First-principles data

Pt(111) with adsorbed cyclo-C(CH₂)CHCHCHCH | rev-vdW-DF2 | closest C(ads)–Pt(surf) contact 2.12 Å | longest C–C bond in the adsorbed species 1.49 Å